α-cristobalite SiO₂(101) surface with a single-silanol density of 4.9 nm⁻², reaction O-VO(OiPr)2* + H → O-VO(OiPr)(OCMe2)* + H2 (hydrogen abstraction by a radical; following O-H* + VO(OiPr)3 → O-VO(OiPr)2* + iPrOH; the grafted V is bonded to one O of the surface), surface cell area 1.63 nm² by r2SCAN+rVV10 (remark: not checked against measurements) -> E_ads before reaction (negative = bound) -0.05 eV, overall reaction energy, from separated reactants to separated products -1.19 eV, energy change from the separated reactants to the separated products, at the energetically preferred site found -1.29 eV, energy change from separated reactants to products still adsorbed on the surface -1.25 eV, desorption energy of the volatile product 0.06 eV